Simulation summary

crystal	space group	case	theory	result
triclinic Zr48CrSi15	#1	isolated Cr solute atom	DFT-LDA	dopant solution energy 0.94 eV; E_sol(dopant) at the solubility limit 0.97 eV; ΔV per solute atom -1.1 Å³; vacancy–solute binding energy Eb 0.19 eV
rhombohedral Y3Ir7B2	#166	-	DFT (r2SCAN)	bulk modulus B0 226 GPa
orthorhombic Ca3AlAs3	#62	(102) surface plane	r2SCAN+rVV10	surface energy σ 0.87 J/m^2
orthorhombic MnCoAl5	#63	(001) surface plane	DFT (r2SCAN)	workfunction 3.89 eV